First-principles data

ωB97M-V//ωB97X-D3(BJ) gives the CH<sub>2</sub>Br + CH<sub>3</sub>⁺ product channel in the gas-phase dissociation of C<sub>2</sub>H<sub>5</sub>Br⁺ (parent molecule: bromoethane) (remark: not checked against measurements) a dissociation energy D_0 of 3.46 eV.
ωB97M-V//ωB97X-D3(BJ) gives the gas-phase dissociation NbO(OMe)⁺ → NbO + OCH3⁺ (rearranged) (remark: not checked against measurements) a dissociation energy D_0 of 4.37 eV.